## FE Hf₀.₅Zr₀.₅O₂(111) (Pca2_1) between (111)-oriented platinum plates with no voltage across them, 6 cation planes thick, ordered alloy, fcc Pt strained to fit the film, abrupt single-domain model, polarization counted from cubic fluorite, with W in place of all the outermost cations and 1 O added for each outermost cation at its top interface, at the bottom electrode
TASK on r²SCAN+rVV10 geometries results
remark: the same calculation in r2SCAN+rVV10 missed its lab check; an electrode reconstructed; sensitive to spin; includes any change in the interface's bonding
change in electron Schottky barrier height on polarization reversal (P away from minus toward the electrode): -0.04 eV

## reaction ScCp3* → ScCp2* + (Cp)* on Sc/Si-terminated ScSi(010) (axes c < a < b)
harmonic transition-state theory on rev-vdW-DF2 results
remark: this method missed its lab check on barriers; only an estimate, as no saddle converged
log10 of the backward rate constant in site⁻¹ s⁻¹ at 300 °C and unit coverages: 2.8
log10 of the reaction probability per incident gas molecule at 300 °C: 0.0

## θ-Al₂O₃, complex of an O vacancy and Mg incorporated on the Al sublattice, charge 0, spin 1/2, on the O site with 3 Al at a mean 1.83 Å and the Al site with 6 O at a mean 1.93 Å, about C1 symmetry, nucleus: Al with 5 O at 1.85 to 1.91 Å, 3.45 Å from the atom with the most spin
HSE06 hybrid DFT results
remark: this charge is never the stable one; the isotropic part lacks core polarization
isotropic ²⁷Al HFCC: 42.4 MHz
²⁷Al dipolar hyperfine coupling b (A∥ = a_iso + 2b): 5.81 MHz

## the gas-phase dissociative ionization e⁻ + Fe(dmbd) → Fe⁺ + dmbd + 2 e⁻, dmbd: 2,3-dimethylbutadiene
CCSD(T)//ωB97X-D3(BJ) results
remark: not checked against measurements; a ground state's spin is unsure
thermochemical onset at 0 K: 8.78 eV

## a-In–Ga–Zn–O with cation ratio In:Ga:Zn = 1:3:2, O atom (bonded to 2 Ga and 2 Zn at 1.84 to 2.16 Å), no defects, quench #6
r2SCAN meta-GGA results
remark: such values missed their lab check; a learned potential made the glass
C_Q (e²qQ/h) of ¹⁷O: -2.78 MHz
asymmetry parameter η of the electric field gradient tensor: 0.85

## beta-Si₃N₄, Tc incorporated on the Si sublattice, charge +2, spin 1/2, about Cs symmetry, nucleus: Si with 4 N at 1.71 to 1.79 Å, 3.16 Å from the atom with the most spin
HSE06 hybrid DFT results
remark: the isotropic part lacks core polarization
weakest principal silicon-29 hyperfine coupling: -6.74 MHz
median-magnitude eigenvalue of A(²⁹Si): -7.19 MHz
²⁹Si principal hyperfine coupling constant of largest magnitude: -11.9 MHz

## clean Ti(0001), ordered monolayer of the amine C18H39N (R-NH2 → RNH2*, R = octadecyl)
rev-vdW-DF2 results
remark: not checked against measurements; r2SCAN+rVV10's magnetism here may be an artefact; a small difference, which magnifies errors; at one density or more, without spin, though the layer may be magnetic
reaction energy per additional molecule as coverage goes from 3.85 to 4.49 nm⁻² (negative if favourable): -2.2 eV
reaction energy per additional molecule as coverage goes from 4.49 to 5.39 nm⁻² (negative if favourable): -1.9 eV

## bixbyite In₂O₃ (space group #206), N incorporated on the O sublattice, spin state with total moment 0 μB for defect charge +5 and 1 μB for defect charge +4
r2SCAN meta-GGA results
remark: it has rearranged away from the named sites; an unsure charge correction; one charge would lose its carrier to a band; the same atoms are lower as another defect; such values missed their lab check
effective phonon frequency ħΩ for charge state +5 in the +5/+4 configuration coordinate diagram: 23 meV
lattice relaxation energy in charge state +4, starting from the relaxed structure of charge state +5: 1.23 eV
Huang–Rhys S of the final charge state +4 after a vertical transition at the geometry of charge state +5: 41
effective phonon frequency ħΩ for charge state +4 in the +5/+4 configuration coordinate diagram: 27 meV
luminescence band width at 0 K for capture of an electron by the defect with charge +5: 0.42 eV

## non-crystalline In-Ga oxide of metal composition In:Ga = 2:1, In atom (bonded to 5 O; 3.38 Å from the defect) at interstitial H (charge +1; as a hydroxyl; nearest metals Ga at 2.5 Å, In at 2.7 Å, In at 2.8 Å, Ga at 3.1 Å and In at 3.1 Å)
HSE06 on r²SCAN geometries results
remark: such values missed their lab check, which had only other elements; a learned potential made the glass; includes a lasting rearrangement of the glass
C_Q(¹¹⁵In): 83 MHz

## cyclo[CH(SiCl)CHCHCHCH](ads) → Cp(ads) + SiCl(ads) on tetragonal MoSi₂(110) with Mo/Si termination
rev-vdW-DF2 results
r(Si···C) of the scissile bond in the transition structure: 2.48 Å
imaginary frequency of the transition state (magnitude, rigid slab): 104 cm^-1
transition-state net Bader charge of the adsorbate: -1.03 e
ΔE_ZPE‡ for the forward reaction: -0.02 eV

## CH₃CH(CH)N adsorbed on CoSi₂(110) exposing both Co and Si atoms
r²SCAN+rVV10//rev-vdW-DF2 results
remark: the same calculation in rev-vdW-DF2 missed its lab check
reaction energy to form it from the gases CH₄, NH₃ and H₂: 2.24 eV

## Zn4 cluster adsorbed on clean RuO₂(110), before reaction with the surface
RPBE results
remark: the same calculation in r2SCAN+rVV10 missed its lab check; the slab's magnetism may be an artefact
energy of the non-flat (heaped or upright) geometry referenced to the flat-lying geometry: 0.61 eV

## TiN(111)/o-Hf₀.₅Zr₀.₅O₂/TiN(111) heterostructure with extra O at an areal density of 5.6 nm⁻², O atom (bonded to 1 Si at 1.65 Å, 1 Zr at 2.11 Å and 1 Hf at 2.12 Å; bonded to the added Si; 3.8 Å into the orthorhombic Hf0.5Zr0.5O2 from the electrode's outer plane that the polarization points away from) at Si on Zr's site (3.2 Å into the orthorhombic Hf0.5Zr0.5O2 from the electrode's outer plane that the polarization points away from) in a stack
LAK ΔSCF on r²SCAN geometries results
remark: atoms' shifts narrowly missed their lab check; one small model of the interface; the oxide has a head-to-head domain wall
XPS binding-energy shift of O 1s from the same atom's defect-free value: 1.19 eV

## B1 TaC, Fe incorporated on the Ta sublattice
GGA-PBEsol results
remark: it may have changed its form; not checked against measurements
E_f(ε) − E_f(0) for biaxial strain ε = -2% in the (001) plane: -294 meV

## surface reaction HCOOH* → CHOH* + O* over Mo(110) in the presence of 2.3 adsorbed acac groups per nm², 1.75 nm² cell, acac: acetylacetonate
RPBE//rev-vdW-DF2 results
remark: the layer has a lower arrangement that the search missed; the clean surface's cell may differ in width; the top lies below the separated reactants or products
transition-state energy relative to that on the clean surface, both referenced to the gas phase: 0.39 eV

## an O vacancy near the interface of SiO2 on Si0.75Ge0.25(001) strained to Si, 5.7 Å into the amorphous SiO2 from interface 1, total charge 0, reaction: Si-Si + a free H atom → Si• + H-Si, or a bridge of H
r2SCAN meta-GGA results
remark: one path at one site in one model; the start is hardly a minimum; not checked against measurements
initial-state energy relative to the neutral site and a free H atom: -0.09 eV

## monoclinic HfO2 (space group P21/c), Ba on Hf's site next to F on O's site, charge 0, spin 1/2, on the O site with 3 Hf at a mean 2.08 Å, about C1 symmetry
r²SCAN on HSE06 geometries results
remark: this charge is never the stable one
combined contribution of all barium atoms to the net spin magnetisation: 0.02 electrons
combined contribution of all fluorine atoms to the net spin magnetisation: 0.00 electrons
combined contribution of all hafnium atoms to the net spin magnetisation: -0.03 electrons
combined contribution of all oxygen atoms to the net spin magnetisation: 1.00 electrons

## W₂C (space group #162), Hf in solid solution, Δμi ≤ 0 and vacancy E_f ≥ 0 as the only bounds on the rich limits, no limits from other compounds
RPBE on r²SCAN geometries results
remark: the same calculation in r2SCAN missed its lab check
equilibrium Ea for W-vacancy-assisted diffusion from the ground-state site, W-rich: 4.32 eV
equilibrium activation energy Q for diffusion via W vacancies in the C-rich limit, measured from its lowest-energy site: 4.27 eV

## gaseous GeF4(PMe3), name: tetrafluoro(trimethylphosphine)germanium
binary-encounter-Bethe (BEB) theory on G0W0 levels//ωB97X-D3(BJ) results
remark: this method missed its lab check
peak electron-impact TICS: 19.3 Å²

## gas-phase dissociative ionization e⁻ + SiF2(SMe) → SiF2 + SMe⁺ (rearranged) + 2 e⁻
r²SCAN-D4//ωB97X-D3(BJ) results
remark: not checked against measurements
thermochemical onset at 0 K: 9.90 eV

## amorphous In-Ga-Zn oxide (In:Ga:Zn = 1:2:1), O atom (of a hydroxyl; neighbours Ga at 1.99 Å (which has 5 O), Zn at 2.25 Å (4 O), In at 2.28 Å (6 O); H at 1.003 Å; 1.0 Å from the defect) at interstitial H (charge +1; as a hydroxyl; nearest metals Zn at 2.3 Å, In at 2.4 Å, Ga at 2.6 Å, In at 2.6 Å and Ga at 2.8 Å), 1 eV broadening, energy scale calibrated to ZnO's measured peak
r²SCAN with a full core hole results
remark: such values missed their lab check; a learned potential made the glass
O K-edge absorption onset at a cross section of 0.25 Mb: 533.27 eV
absorption-weighted mean photon energy ⟨E⟩ at the O K edge from 528 to 548 eV: 539.47 eV
O K-edge XAS peak position (1st of 3 peaks): 537.4 eV
hν at the 2nd of 3 O K-edge absorption maxima: 539.3 eV
O K-edge absorption peak energy (3rd of 3 peaks): 546.9 eV

## alpha-quartz SiO₂ (space group #154), complex of a Si vacancy and Sn incorporated on the Si sublattice, spin state with total moment 0 μB for defect charge -2 and 1 μB for defect charge -3
HISS results
remark: the same atoms are lower as another defect; a lower electronic state was found; it has rearranged away from the named sites; one charge is never the lowest (negative U); an unsure charge correction; from an extrapolated curve; such values missed their lab check
lattice relaxation energy in charge state -3, starting from the relaxed structure of charge state -2: 4.14 eV

## non-crystalline Ga-Zn oxide of metal composition Ga:Zn = 1:2, O atom (bonded to 2 Ga and 1 Zn; 3.29 Å from the defect) at an O vacancy (charge +2; the missing O was bonded to 1 Ga and 2 Zn; nearest metals Zn at 1.8 Å, Ga at 1.9 Å, Zn at 2.2 Å, Ga at 3.1 Å and Zn at 3.4 Å)
r2SCAN meta-GGA results
remark: not checked against measurements; a learned potential made the glass; includes a lasting rearrangement of the glass; without the cell's charged background, about 0.2 eV higher per unit of positive charge; with the core hole its sign may differ
O 1s BE shift (initial state only) vs. mean O BE of the defect-free film: 0.17 eV
defect-induced initial-state shift in the O 1s binding energy of the same atom: -0.13 eV

## clean Ir(111), band of the antisymmetric deformation of CH3 bonded to C (mixed with the bend of CH bonded to two C and Pt; one mode per cell) at the reacting site after the step Pt(MeCp)Me3 → Pt(MeCp)Me2* + Me*, cell area 1.0 nm²
r²SCAN+rVV10 results
remark: not checked against measurements; other bonds also changed, which the equation doesn't show; the product may have lower forms
IR intensity per cell with the field normal to the surface: 0.0 km/mol

## one B atom on unsupported pristine monolayer MoS₂ in the 1H phase, in the landing configuration
HSE06-D3(BJ) on r²SCAN+rVV10 geometries results
remark: bonds of the sheet break open
M_tot (spin): 1 μ_B
calculated gap between the highest occupied and lowest unoccupied states at Γ for a sheet supercell of 81 atoms: 1.45 eV

## tetragonal P42/nmc ZrO₂ co-doped with Al on 6.25% of cation sites and Cl on 3.12% of anion sites, zero stress, one Zr₃₀Al₂O₆₂Cl₂ special quasirandom structure (SQS)
HSE06 hybrid DFT results
remark: not checked against measurements; the tetragonal cell is distorted, and is tetragonal only on average
smallest of the three pseudocubic lattice parameters: 5.096 Å
bpc (apc ≤ bpc ≤ cpc): 5.113 Å
maximum pseudocubic lattice parameter: 5.274 Å

## hydroxylated wurtzite ZnO(0001), with 5.6 bridging OH per nm², surface Zn atom (bonded to 4 O; 1.3 Å below the adsorbate-free surface's top heavy atom; one of 2 alike) beside the adsorbed product of the step O-H* + ZnMe2 → O-ZnMe* + CH4, coverage 0.92 per nm²
r²SCAN+rVV10 results
remark: the slab has an unscreened polarization field; the product may have lower forms
shortest Zn-O bond distance: 1.96 Å
distance from Zn to its farthest bonded O neighbor: 2.04 Å

## amorphous In-Ga-Zn oxide (In:Ga:Zn = 1:3:6), Zn atom (with a share of the trapped electrons; neighbours O at 1.96, 2.02 and 2.03 Å; nearest metal Zn at 2.51 Å; 2.81 Å from the defect) at interstitial H (charge -1; as a hydroxyl; nearest metals Zn at 2.3 Å, Zn at 2.3 Å, Zn at 2.6 Å, Zn at 2.7 Å and In at 2.8 Å)
LAK ΔSCF on r²SCAN geometries results
remark: not checked against measurements; a learned potential made the glass; metals trap two of the electrons, and in HSE06 such forms are almost never as stable as charge +1; without the cell's charged background, about 0.2 eV higher per unit of positive charge
Zn 2p core-level binding energy shift relative to the Zn average in the defect-free film: 0.01 eV

## rhombohedral BaTiO3 (space group R3m), interstitial Au
HSE06 hybrid DFT results
remark: a lower state may be missing; spin-orbit coupling matters here, and is left out; less sure for a partly filled d or f shell; the host's gap is unsure; this method missed its lab check
(3+/+) thermodynamic transition level above the valence band edge: 2.34 eV
(3+/+) thermodynamic transition level below the conduction band edge: 1.81 eV

## the gas-phase protolysis Rh(hfac)(CO)2 + CH3OH → Rh(CH3O)(CO)2 + Hhfac, Hhfac: hexafluoroacetylacetone (enol), hfac: hexafluoroacetylacetonate
PBE0-D3(BJ)//ωB97X-D3(BJ) results
remark: the same calculation in ωB97M-V missed its lab check on transition metals' reaction enthalpies
reaction enthalpy ΔHr (298 K): 154.8 kJ mol⁻¹

## Co (space group #194), B atoms randomly occupying interstitial sites, concentration of 6.2 per 100 lattice sites, magnetic moments initialized parallel, no lattice vibrations, isotropic average, spin-up and spin-down channels conducting in parallel
LDA + Kubo-Greenwood on PBEsol geometries results
remark: not checked against measurements; spin mixing could raise it; functionals differ widely on it; many defects may have changed form on relaxing; not fully relaxed
residual resistivity ρ0: 23.8 μΩ·cm
residual resistivity per unit defect concentration: 3.8 μΩ cm per % of sites

## 3C-SiC crystal (F-43m) with 1.5×10²¹ cadmium atoms per cubic centimeter incorporated on 3.12% of its carbon sites, periodically doped with neutral impurities, r2SCAN cell parameters from before doping, excluding SOC
LAK on r²SCAN geometries results
remark: not checked against measurements; its carriers are neither clearly free nor bound
calculated mean energy of the second-lowest majority-spin impurity band in the gap above the valence band edge: 2.00 eV
calculated bottom of the second-lowest in-gap impurity band in the majority-spin channel, referenced to the valence band maximum: 1.88 eV
calculated top of the second-lowest majority-spin impurity band in the gap above the valence band edge: 2.24 eV
band filling of the second-lowest majority-channel impurity band inside the gap: 100 %
Cd projection of the second majority-spin impurity band up from the bottom of the gap: 29 %
percentage of the second-lowest-energy majority-spin dopant-induced gap band residing on atoms next to cadmium: 27 %